With rev-vdW-DF2, we obtain for monoclinic CuRuTi$_{2}$ (P2$_{1}$/m) a calculated band gap of 0.00 eV.